{"compound": "tetragonal Ir₅CoSc₂B₂", "space_group": "P4/mbm", "method": "DFT (r2SCAN)", "crystallographic density Dx [g/cc]": 14.24, "decomposition energy (negative if stable) [meV/atom]": 17, "cohesive energy [eV per atom]": 6.83, "electronic DOS g(EF) [per eV per atom]": 0.26}
{"compound": "rhombohedral Li₂Cs₂As", "space_group": "R-3m", "method": "r2SCAN+rVV10", "ΔHf [eV per atom]": -0.54}
{"compound": "monoclinic palladium diselenide", "system": "(111) surface plane", "method": "DFT (r2SCAN)", "specific surface energy [J/m^2]": 0.69}
{"compound": "monoclinic In₂Ag₂TeSe₃", "space_group": "C2", "system": "(20-1) surface plane", "method": "DFT (r2SCAN)", "specific surface energy [J/m^2]": 0.31}